Relaxed structures from a DFT study of interstitial O at the Σ3 (112)[1-10] symmetric tilt grain boundary in rock-salt TiN

They can include metastable forms and reference structures, such as a clean host or a free molecule. Learned potentials proposed many of the starting structures, and made any amorphous part.

A periodic cell (N64OTi64), relaxed in r2SCAN:
129
Lattice="0 8.4644 8.4644 8.4644 0 8.4644 8.4644 8.4644 0" pbc="T T T"
Ti 0.001 2.114 2.112
N 2.119 2.111 2.108
Ti 4.231 2.116 2.114
Ti 2.126 4.221 2.114
N 4.235 4.226 2.111
Ti 6.344 4.238 2.108
Ti 4.247 6.334 2.107
N 6.356 6.347 2.111
Ti 8.465 6.352 2.114
Ti 6.359 8.456 2.114
N 8.471 8.462 2.108
Ti 2.125 2.116 4.22
N 4.235 2.114 4.223
Ti 6.345 2.109 4.234
Ti 0.005 4.222 4.22
N 2.123 4.226 4.223
Ti 4.24 4.23 4.228
N 6.35 4.231 4.228
Ti 8.472 4.237 4.235
Ti 2.118 6.335 4.235
N 4.24 6.341 4.229
Ti 6.353 6.341 4.229
N 8.468 6.346 4.224
Ti 4.247 8.463 4.235
N 6.356 8.458 4.223
Ti 8.466 8.456 4.219
N 10.583 8.463 4.214
Ti 6.36 10.578 4.218
N 8.472 10.574 4.214
Ti 4.245 2.111 6.333
N 6.356 2.114 6.344
Ti 2.119 4.237 6.332
N 4.24 4.231 6.339
Ti 6.352 4.231 6.34
N 8.468 4.226 6.344
N 2.123 6.346 6.343
Ti 4.24 6.34 6.34
N 6.351 6.342 6.338
Ti 8.473 6.335 6.333
N 10.59 6.325 6.322
Ti 0.005 6.351 6.348
Ti 10.598 8.448 6.31
Ti 2.125 8.456 6.347
N 4.235 8.459 6.344
Ti 6.345 8.462 6.333
N 12.721 8.455 6.323
Ti 4.23 10.578 6.348
N 6.335 10.581 6.323
Ti 8.459 10.59 6.311
N 8.465 12.712 6.322
N 8.468 8.458 6.351
N 10.588 10.579 6.352
N 10.764 8.281 8.278
N 8.291 10.755 8.279
Ti 10.599 6.314 8.444
Ti 8.439 8.428 8.424
Ti 12.734 8.448 8.445
Ti 6.321 10.588 8.445
Ti 10.616 10.611 8.426
Ti 8.457 12.723 8.445
Ti 6.36 2.116 8.454
N 8.472 2.111 8.459
Ti 4.247 4.237 8.46
N 6.356 4.226 8.456
Ti 8.465 4.221 8.454
N 10.583 4.217 8.46
N 4.235 6.346 8.456
Ti 6.344 6.335 8.459
N 12.721 6.325 8.454
Ti 2.126 6.352 8.454
N 8.468 6.355 8.457
N 2.119 8.462 8.459
Ti 4.231 8.456 8.453
N 6.365 8.458 8.456
N 14.829 8.462 8.46
Ti 2.125 10.578 8.454
N 4.226 10.574 8.46
N 12.69 10.578 8.457
Ti 4.23 12.686 8.456
N 6.334 12.711 8.454
N 10.588 12.683 8.456
Ti 6.36 14.816 8.455
N 8.472 14.82 8.46
O 9.529 9.517 9.517
Ti 6.361 4.222 10.575
N 8.473 4.218 10.572
N 6.334 6.325 10.579
Ti 8.457 6.314 10.587
Ti 4.23 6.351 10.575
N 10.587 6.354 10.576
Ti 6.32 8.447 10.585
Ti 10.619 8.427 10.609
Ti 2.126 8.458 10.577
N 4.225 8.463 10.571
N 12.691 8.459 10.574
N 6.364 10.578 10.575
Ti 8.437 10.608 10.605
Ti 12.735 10.59 10.586
N 14.83 10.574 10.572
N 8.467 12.682 10.576
Ti 10.597 12.723 10.587
N 12.72 12.711 10.579
N 10.583 14.82 10.572
N 8.29 8.282 10.753
N 10.765 10.756 10.752
N 8.465 6.325 12.71
Ti 8.457 8.447 12.72
Ti 4.229 8.46 12.683
N 6.335 8.456 12.709
N 10.588 8.459 12.68
N 8.468 10.578 12.679
Ti 10.597 10.589 12.72
N 12.721 10.581 12.709
N 10.591 12.712 12.71
Ti 12.708 12.699 12.696
N 14.819 12.691 12.688
Ti 10.585 14.815 12.683
N 12.7 14.81 12.688
Ti 14.812 14.802 12.697
Ti 6.36 8.459 14.813
N 8.472 8.462 14.818
Ti 8.467 10.58 14.812
N 10.583 10.574 14.817
Ti 10.586 12.686 14.813
N 12.7 12.691 14.808
Ti 14.812 12.699 14.799
Ti 12.707 14.801 14.799
N 14.82 14.81 14.808
Ti 8.465 8.459 16.919

A periodic cell (N64OTi64), relaxed in r2SCAN:
129
Lattice="0 8.4644 8.4644 8.4644 0 8.4644 8.4644 8.4644 0" pbc="T T T"
N 2.12 2.13 2.11
Ti 2.124 4.243 2.12
N 4.237 4.243 2.112
Ti 6.354 4.253 2.128
N 6.351 6.363 2.107
Ti 8.455 6.365 2.105
Ti 6.359 8.477 2.132
N 8.462 8.475 2.101
Ti 10.564 8.474 2.126
Ti 2.127 2.143 4.223
N 4.24 2.129 4.229
Ti 6.36 2.135 4.227
Ti 0.024 4.246 4.223
N 2.126 4.247 4.224
Ti 4.23 4.244 4.228
N 6.355 4.242 4.229
Ti 6.354 6.344 4.218
Ti 2.123 6.351 4.228
N 4.237 6.357 4.227
N 8.47 6.356 4.225
N 6.356 8.476 4.168
Ti 8.498 8.479 4.202
N 10.589 8.475 4.225
Ti 12.688 8.472 4.248
N 8.478 10.598 4.215
Ti 6.355 8.479 6.133
Ti 4.258 2.121 6.35
N 6.36 2.127 6.344
Ti 2.127 4.247 6.327
N 4.24 4.242 6.341
Ti 6.36 4.244 6.334
N 8.472 4.246 6.343
N 2.12 6.361 6.341
N 10.59 6.356 6.343
N 8.521 8.483 6.295
Ti 10.615 8.477 6.316
N 6.362 10.64 6.295
Ti 8.474 10.598 6.338
N 10.6 10.598 6.337
N 8.478 12.72 6.336
Ti 8.458 2.119 6.353
Ti 4.255 6.373 6.359
N 6.355 6.379 6.364
Ti 8.455 6.386 6.358
Ti 12.711 6.365 6.356
N 4.258 8.475 6.364
N 12.714 8.475 6.352
Ti 4.267 10.577 6.358
O 6.811 8.923 8.011
Ti 6.351 2.141 8.461
N 8.469 2.128 8.455
Ti 10.588 2.133 8.456
N 6.354 4.182 8.46
Ti 8.484 4.245 8.456
N 10.585 4.242 8.459
Ti 12.682 4.25 8.459
Ti 6.323 6.203 8.498
N 4.191 6.312 8.47
Ti 10.596 6.346 8.459
N 8.449 6.38 8.459
N 12.708 6.361 8.463
Ti 4.076 8.444 8.491
Ti 0.021 8.474 8.462
N 2.057 8.474 8.46
Ti 8.689 8.478 8.457
N 10.652 8.476 8.459
Ti 12.683 8.479 8.455
N 14.818 8.474 8.461
N 4.259 10.572 8.46
N 8.52 10.641 8.452
Ti 10.616 10.617 8.458
N 12.715 10.583 8.46
Ti 6.354 10.8 8.455
Ti 8.502 12.732 8.457
N 10.589 12.709 8.46
Ti 12.685 12.687 8.462
N 6.355 12.766 8.459
Ti 6.36 14.804 8.456
N 8.461 14.834 8.459
Ti 10.563 14.81 8.461
N 6.003 8.133 8.803
Ti 8.454 10.578 10.549
Ti 8.463 2.121 10.56
N 8.473 4.241 10.575
N 6.345 6.311 10.624
Ti 8.454 6.374 10.561
N 10.588 6.358 10.577
Ti 12.712 6.365 10.569
N 4.19 8.464 10.623
N 8.45 8.476 10.553
Ti 10.595 8.475 10.592
N 12.706 8.473 10.572
Ti 4.254 10.576 10.561
N 6.354 10.572 10.555
N 10.59 10.591 10.578
Ti 12.711 10.58 10.57
N 14.819 10.583 10.565
N 8.471 12.71 10.578
Ti 10.581 12.703 10.591
N 12.695 12.694 10.583
Ti 14.816 12.688 10.592
N 10.573 14.817 10.582
Ti 12.694 14.812 10.586
Ti 6.322 8.438 10.732
N 8.473 6.36 12.694
Ti 8.48 8.481 12.688
N 10.586 8.476 12.693
Ti 12.687 8.474 12.686
N 8.472 10.593 12.689
Ti 10.583 10.599 12.693
N 12.7 10.591 12.689
Ti 14.821 10.619 12.668
Ti 8.479 12.704 12.694
N 10.584 12.704 12.695
Ti 12.686 12.703 12.698
N 14.819 12.709 12.69
Ti 10.581 14.808 12.697
N 12.696 14.816 12.705
Ti 14.817 14.808 12.711
N 6.353 8.474 12.754
Ti 8.463 6.374 14.814
Ti 6.352 8.474 14.792
N 8.47 8.48 14.808
Ti 10.589 8.48 14.799
N 10.588 10.592 14.807
Ti 10.583 12.705 14.799
N 12.7 12.71 14.808
Ti 14.822 12.732 14.779
N 14.819 14.834 14.816

A periodic cell (N120OTi120), relaxed in r2SCAN with the first 40 atoms held:
241
Lattice="5.9852 7.3304 0 -5.9852 7.3304 0 0 0 26.7566" pbc="T T T"
Ti -2.244 3.867 0
Ti 0.748 3.867 0
N -5.237 7.582 0
N -2.244 7.582 0
N 0.748 7.582 0
N 3.741 7.582 0
Ti -2.244 11.197 0
Ti 0.748 11.197 0
N -3.741 4.885 1.202
N -0.748 4.885 1.202
N 2.244 4.885 1.202
N -0.748 12.215 1.202
Ti -0.748 1.259 1.251
Ti -3.741 8.589 1.251
Ti -0.748 8.589 1.251
Ti 2.244 8.589 1.251
Ti -2.244 6.134 1.818
Ti 0.748 6.134 1.818
Ti 3.741 6.134 1.818
Ti 0.748 13.464 1.818
N 0.748 2.503 1.904
N -2.244 9.833 1.904
N 0.748 9.833 1.904
N 3.741 9.833 1.904
N 0.748 2.503 24.853
Ti -2.244 6.134 24.939
Ti 0.748 6.134 24.939
Ti 3.741 6.134 24.939
N -2.244 9.833 24.853
N 0.748 9.833 24.853
N 3.741 9.833 24.853
Ti 0.748 13.464 24.939
Ti -0.748 1.259 25.505
Ti -3.741 8.589 25.505
Ti -0.748 8.589 25.505
Ti 2.244 8.589 25.505
N -3.741 4.885 25.555
N -0.748 4.885 25.555
N 2.244 4.885 25.555
N -0.748 12.215 25.555
Ti -0.747 3.674 2.779
Ti 2.246 3.674 2.779
N -3.741 7.317 2.792
N -0.749 7.317 2.792
N 2.245 7.317 2.792
N 5.237 7.317 2.792
Ti -0.746 11.003 2.778
Ti 2.245 11.003 2.778
N -2.244 4.911 3.64
N 0.748 4.911 3.64
N 3.741 4.911 3.64
N 0.748 12.241 3.64
Ti 0.748 1.226 3.688
Ti -2.245 8.558 3.688
Ti 0.749 8.56 3.686
Ti 3.742 8.558 3.688
N -0.748 2.451 4.537
Ti -3.74 6.127 4.482
Ti -0.747 6.13 4.481
Ti 2.243 6.13 4.481
N -3.741 9.782 4.536
N -0.749 9.783 4.536
N 2.244 9.784 4.536
Ti -0.749 13.458 4.482
Ti -2.243 3.667 5.399
Ti 0.749 3.665 5.397
N -5.237 7.329 5.39
N -2.246 7.33 5.387
N 0.748 7.331 5.385
N 3.742 7.33 5.387
Ti -2.244 10.997 5.399
Ti 0.749 10.999 5.399
Ti -0.747 1.236 6.244
N -3.743 4.894 6.226
N -0.75 4.896 6.221
N 2.246 4.896 6.221
Ti -3.74 8.566 6.244
Ti -0.746 8.562 6.243
Ti 2.245 8.562 6.243
N -0.747 12.224 6.226
N 0.748 2.431 7.12
Ti -2.251 6.095 7.094
Ti 0.746 6.093 7.094
Ti 3.744 6.095 7.094
N -2.243 9.763 7.118
N 0.748 9.768 7.112
N 3.738 9.763 7.118
Ti 0.746 13.425 7.101
Ti -0.749 3.661 7.939
Ti 2.243 3.661 7.938
N -0.75 7.336 7.944
N 2.245 7.336 7.944
Ti -0.749 10.992 7.946
Ti 2.242 10.992 7.946
N -3.742 7.327 7.957
N 5.237 7.327 7.957
N -2.246 4.88 8.805
N 0.748 4.881 8.799
N 3.742 4.879 8.805
N 0.748 12.204 8.815
Ti 0.748 1.191 8.863
Ti -2.249 8.531 8.864
Ti 0.748 8.541 8.862
Ti 3.745 8.531 8.864
Ti -0.754 6.112 9.637
Ti 2.248 6.112 9.637
N -0.751 2.413 9.702
Ti -3.743 6.1 9.666
N -3.739 9.743 9.702
N -0.748 9.751 9.711
N 2.243 9.751 9.71
Ti -0.748 13.43 9.666
Ti 0.746 3.657 10.529
N 0.748 7.351 10.528
Ti -2.257 3.653 10.559
N -5.238 7.326 10.56
N -2.242 7.335 10.555
N 3.737 7.335 10.555
Ti -2.236 10.983 10.559
Ti 0.746 10.985 10.585
N -0.772 4.856 11.342
N 2.267 4.856 11.342
Ti -0.748 1.175 11.521
N -3.737 4.825 11.459
Ti -3.742 8.505 11.521
Ti -0.749 8.535 11.513
Ti 2.243 8.534 11.513
N -0.754 12.155 11.46
N 0.748 2.398 12.137
Ti -2.228 6.066 12.111
Ti 0.748 6.1 12.096
Ti 3.724 6.066 12.112
Ti 0.748 13.394 12.123
N -2.255 9.776 12.162
N 0.748 9.771 12.168
N 3.751 9.776 12.162
Ti -0.734 3.349 13.379
Ti 2.229 3.349 13.379
O 0.748 4.649 13.378
N -0.747 7.047 13.379
N 2.242 7.047 13.379
N -3.739 7.05 13.379
N 5.234 7.05 13.379
Ti -0.761 10.768 13.38
Ti 2.257 10.768 13.379
N 0.748 2.397 14.619
Ti -2.228 6.065 14.645
Ti 3.725 6.064 14.645
N -2.254 9.774 14.595
N 0.748 9.77 14.588
N 3.751 9.775 14.595
Ti 0.748 13.393 14.633
Ti 0.749 6.098 14.661
Ti -0.749 1.174 15.234
Ti -3.742 8.504 15.235
Ti -0.749 8.534 15.244
Ti 2.243 8.534 15.243
N -3.736 4.824 15.297
N -0.754 12.154 15.297
N -0.771 4.854 15.414
N 2.267 4.855 15.414
Ti -2.257 3.652 16.198
Ti 0.746 3.656 16.228
N -5.238 7.326 16.196
N -2.243 7.334 16.202
N 0.748 7.35 16.228
N 3.737 7.334 16.201
Ti -2.237 10.982 16.198
Ti 0.746 10.985 16.171
N -0.748 9.75 17.046
N 2.243 9.75 17.046
N -0.751 2.412 17.054
Ti -3.743 6.099 17.09
Ti -0.755 6.11 17.119
Ti 2.248 6.111 17.119
N -3.739 9.742 17.054
Ti -0.748 13.429 17.09
Ti 0.748 1.19 17.894
Ti -2.25 8.53 17.894
Ti 0.748 8.54 17.895
Ti 3.745 8.53 17.893
N 0.748 12.203 17.942
N -2.246 4.879 17.952
N 0.748 4.88 17.958
N 3.742 4.879 17.952
Ti -0.749 3.66 18.818
Ti 2.243 3.66 18.818
N -3.742 7.326 18.8
N -0.75 7.336 18.813
N 2.245 7.335 18.813
N 5.237 7.326 18.8
Ti -0.749 10.991 18.811
Ti 2.242 10.991 18.811
N 0.748 2.43 19.637
N -2.243 9.762 19.639
N 0.748 9.768 19.645
N 3.738 9.762 19.639
Ti -2.251 6.094 19.663
Ti 0.746 6.092 19.663
Ti 3.744 6.094 19.663
Ti 0.746 13.424 19.655
Ti -0.747 1.235 20.513
N -3.743 4.893 20.531
N -0.75 4.895 20.535
N 2.246 4.895 20.535
Ti -3.74 8.565 20.513
Ti -0.746 8.562 20.514
Ti 2.245 8.562 20.514
N -0.747 12.224 20.531
Ti -2.243 3.666 21.358
Ti 0.75 3.665 21.359
N -5.237 7.328 21.366
N -2.246 7.329 21.369
N 0.748 7.33 21.372
N 3.742 7.329 21.37
Ti -2.244 10.996 21.357
Ti 0.749 10.999 21.358
N -0.748 2.451 22.22
N -3.741 9.781 22.22
N -0.748 9.783 22.221
N 2.245 9.783 22.221
Ti -3.74 6.127 22.275
Ti -0.747 6.129 22.276
Ti 2.244 6.13 22.275
Ti -0.748 13.458 22.275
Ti 0.749 1.226 23.068
N -2.244 4.911 23.117
N 0.748 4.91 23.117
N 3.741 4.91 23.116
Ti -2.244 8.558 23.069
Ti 0.749 8.559 23.071
Ti 3.742 8.557 23.069
N 0.748 12.241 23.117
Ti -0.747 3.673 23.978
Ti 2.246 3.673 23.978
N -3.741 7.316 23.964
N -0.748 7.317 23.964
N 2.245 7.317 23.965
N 5.237 7.316 23.964
Ti -0.746 11.003 23.979
Ti 2.246 11.003 23.979

A periodic cell (N120OTi120), relaxed in r2SCAN with the first 40 atoms held:
241
Lattice="5.9852 7.3304 0 -5.9852 7.3304 0 0 0 26.7566" pbc="T T T"
Ti -2.244 3.867 0
Ti 0.748 3.867 0
N -5.237 7.582 0
N -2.244 7.582 0
N 0.748 7.582 0
N 3.741 7.582 0
Ti -2.244 11.197 0
Ti 0.748 11.197 0
N -3.741 4.885 1.202
N -0.748 4.885 1.202
N 2.244 4.885 1.202
N -0.748 12.215 1.202
Ti -0.748 1.259 1.251
Ti -3.741 8.589 1.251
Ti -0.748 8.589 1.251
Ti 2.244 8.589 1.251
Ti -2.244 6.134 1.818
Ti 0.748 6.134 1.818
Ti 3.741 6.134 1.818
Ti 0.748 13.464 1.818
N 0.748 2.503 1.904
N -2.244 9.833 1.904
N 0.748 9.833 1.904
N 3.741 9.833 1.904
N 0.748 2.503 24.853
Ti -2.244 6.134 24.939
Ti 0.748 6.134 24.939
Ti 3.741 6.134 24.939
N -2.244 9.833 24.853
N 0.748 9.833 24.853
N 3.741 9.833 24.853
Ti 0.748 13.464 24.939
Ti -0.748 1.259 25.505
Ti -3.741 8.589 25.505
Ti -0.748 8.589 25.505
Ti 2.244 8.589 25.505
N -3.741 4.885 25.555
N -0.748 4.885 25.555
N 2.244 4.885 25.555
N -0.748 12.215 25.555
Ti -0.744 3.674 2.778
Ti 2.247 3.676 2.774
N -3.74 7.32 2.79
N -0.747 7.32 2.791
N 2.246 7.319 2.791
N 5.238 7.32 2.792
Ti -0.748 11.004 2.777
Ti 2.247 11.006 2.778
N -2.244 4.916 3.639
N 0.749 4.915 3.638
N 3.743 4.915 3.638
N 0.75 12.247 3.638
Ti 0.75 1.235 3.685
Ti -2.24 8.566 3.682
Ti 0.751 8.563 3.686
Ti 3.74 8.562 3.688
N -0.748 2.46 4.535
Ti -3.738 6.145 4.482
Ti -0.748 6.137 4.479
Ti 2.247 6.131 4.477
N -3.739 9.791 4.537
N -0.744 9.791 4.534
N 2.247 9.788 4.533
Ti -0.744 13.466 4.479
Ti -2.244 3.675 5.394
Ti 0.748 3.68 5.396
N -5.236 7.339 5.383
N -2.241 7.34 5.381
N 0.752 7.34 5.384
N 3.744 7.338 5.388
Ti -2.238 11.008 5.397
Ti 0.758 11.005 5.393
Ti -0.735 1.245 6.237
N -3.739 4.905 6.22
N -0.74 4.906 6.217
N 2.249 4.905 6.224
Ti -3.738 8.561 6.246
Ti -0.752 8.572 6.238
Ti 2.25 8.578 6.236
N -0.75 12.234 6.221
N 0.754 2.447 7.111
Ti -2.235 6.096 7.083
Ti 0.757 6.112 7.092
Ti 3.739 6.114 7.099
N -2.241 9.783 7.104
N 0.751 9.777 7.113
N 3.745 9.775 7.115
Ti 0.74 13.431 7.081
Ti -0.742 3.683 7.932
Ti 2.25 3.668 7.935
N -0.742 7.349 7.938
N 2.248 7.339 7.947
N 5.24 7.34 7.949
N -3.737 7.36 7.94
Ti -0.746 11.013 7.943
Ti 2.249 11.016 7.954
N -2.243 4.902 8.808
N 0.756 4.893 8.801
N 3.744 4.889 8.811
N 0.754 12.233 8.805
Ti 0.725 1.234 8.869
Ti 0.77 8.537 8.851
Ti 3.734 8.527 8.85
Ti -2.219 8.58 8.854
Ti -0.757 6.135 9.639
Ti -3.745 6.174 9.599
N -0.74 2.435 9.703
Ti 2.25 6.112 9.655
N -3.732 9.767 9.705
N -0.745 9.768 9.708
N 2.249 9.773 9.705
Ti -0.733 13.447 9.66
Ti -2.161 3.626 10.5
N -2.248 7.365 10.528
N 0.758 7.355 10.549
Ti 0.677 10.966 10.526
Ti 0.78 3.679 10.572
N -5.223 7.35 10.552
N 3.742 7.344 10.554
Ti -2.249 11.011 10.593
O -3.782 4.93 11.232
N -0.696 4.874 11.328
Ti -0.727 1.19 11.51
N 2.249 4.843 11.46
Ti -3.732 8.537 11.508
Ti -0.75 8.556 11.494
Ti 2.248 8.568 11.471
N -0.739 12.176 11.453
Ti -2.155 6.122 12.142
Ti 0.759 6.094 12.11
Ti 3.741 6.085 12.119
N 3.745 9.726 12.133
Ti 0.722 13.446 12.134
N 0.749 2.458 12.161
N -2.237 9.787 12.171
N 0.783 9.822 12.167
N -2.334 4.641 13.319
Ti -0.825 3.394 13.381
Ti 2.228 3.424 13.39
N -0.748 7.049 13.381
N 2.244 7.035 13.408
N 5.249 7.047 13.375
N -3.752 7.052 13.385
Ti -0.72 10.759 13.394
Ti 2.305 10.625 13.473
N 0.746 2.422 14.603
Ti 0.732 6.05 14.649
Ti 3.737 6.05 14.64
N -2.249 9.749 14.594
N 0.729 9.733 14.627
N 3.739 9.694 14.63
Ti -2.267 6.027 14.66
Ti 0.761 13.376 14.654
Ti -0.746 1.167 15.241
Ti -3.746 8.507 15.238
Ti -0.763 8.508 15.249
N 2.236 4.803 15.297
Ti 2.231 8.462 15.269
N -0.749 12.133 15.299
N -3.783 4.822 15.444
N -0.73 4.823 15.407
Ti 0.754 3.631 16.194
N -5.238 7.316 16.209
N -2.256 7.329 16.235
N 0.732 7.308 16.213
N 3.741 7.304 16.207
Ti -2.252 10.964 16.174
Ti 0.724 10.961 16.206
Ti -2.255 3.628 16.252
N -0.748 2.393 17.06
Ti -3.744 6.095 17.126
Ti -0.757 6.095 17.119
Ti 2.237 6.077 17.094
N -3.744 9.732 17.052
N -0.76 9.729 17.058
N 2.234 9.72 17.069
Ti -0.755 13.41 17.097
Ti 0.74 1.183 17.896
N 3.736 4.856 17.947
Ti -2.254 8.526 17.911
Ti 0.746 8.51 17.902
Ti 3.738 8.498 17.904
N -2.249 4.861 17.966
N 0.744 4.86 17.954
N 0.74 12.191 17.96
Ti -0.752 3.644 18.822
Ti 2.241 3.647 18.815
N -3.748 7.319 18.82
N -0.753 7.318 18.818
N 2.239 7.309 18.806
N 5.234 7.31 18.806
Ti -0.758 10.974 18.82
Ti 2.236 10.974 18.826
N 0.747 2.419 19.643
N 0.74 9.747 19.645
N 3.737 9.746 19.643
Ti -2.25 6.075 19.668
Ti 0.746 6.079 19.665
Ti 3.735 6.081 19.66
N -2.25 9.755 19.652
Ti 0.737 13.411 19.667
Ti -0.75 1.222 20.519
N -3.746 4.883 20.541
N -0.75 4.883 20.539
N 2.242 4.882 20.535
Ti -0.752 8.549 20.517
Ti -3.742 8.551 20.517
Ti 2.242 8.553 20.52
N -0.753 12.212 20.536
Ti -2.245 3.655 21.362
Ti 0.745 3.657 21.361
N -5.241 7.32 21.374
N -2.247 7.32 21.375
N 0.746 7.319 21.373
N 3.738 7.318 21.37
Ti -2.247 10.987 21.359
Ti 0.748 10.987 21.361
N -0.75 2.443 22.223
N -3.744 9.775 22.224
N -0.75 9.775 22.223
N 2.242 9.774 22.223
Ti -3.742 6.122 22.279
Ti -0.75 6.123 22.278
Ti 2.243 6.12 22.278
Ti -0.75 13.449 22.278
Ti 0.747 1.222 23.072
N -2.246 4.904 23.118
N 0.747 4.905 23.118
N 3.739 4.905 23.118
Ti -2.246 8.553 23.075
Ti 0.747 8.551 23.072
Ti 3.74 8.551 23.07
N 0.746 12.235 23.119
Ti -0.747 3.671 23.98
Ti 2.246 3.671 23.981
N -3.742 7.313 23.966
N -0.749 7.313 23.966
N 2.244 7.313 23.965
N 5.236 7.313 23.965
Ti -0.748 11.001 23.982
Ti 2.245 11.001 23.98
